Task: estimate the PW91 result for Ti5WC3 (space group Cm) (remark: doubtful: it includes the strain energy of another functional's geometry).
Answer: ΔE_f -0.60 eV atom⁻¹

Task: estimate the vdW-DF-cx result for TiTaRu2Si4 (space group P2/m) (remark: doubtful: it includes the strain energy of another functional's geometry).
Answer: ΔE_f -0.53 eV atom⁻¹